Computed values

Li₂C₂O₄ (lithium oxalate) (space group No. 14), (100) facet by r2SCAN -> surface energy 0.4 J/m^2
Sr23CaHf4O32 (space group Cmmm), (110) surface by r2SCAN -> surface energy 0.7 J/m^2